DFT results

compound & symmetry & functional & result \\
\hline
double perovskite NaLaFeWO6 & - & r2SCAN+U shifted to the HSE06 gap & calculated offset of the absorption onset above the band gap 0.09 eV; photon energy hν at the 10 per micron onset of direct absorption 2.84 eV; absorption coefficient at 589 nm from direct transitions 0.00 per μm; photovoltaic efficiency limit of a 0.5 μm film from direct optical transitions 10.9 % \\
TiMnAl6 & P4/mmm & DFT (r2SCAN) & worst-axis ρ_0λ 103 ×10⁻¹⁶ Ω m² \\
YHf2Fe9 & R-3m & DFT (r2SCAN) & compression modulus 147 GPa \\
TiPt2Cu & I4/mmm & DFT (r2SCAN) & compression modulus 227 GPa \\